Simulation summary

SrPbTiSnO<sub>6</sub> (R3m, No. 160) | DFT (PBE) (remark: doubtful: the cell and its end members may not have kept one structure) | ΔH<sub>mix</sub> relative to Pb<sub>2</sub>TiSnO<sub>6</sub> (R3m) and Sr<sub>2</sub>TiSnO<sub>6</sub> (R3m): 3.775 meV atom⁻¹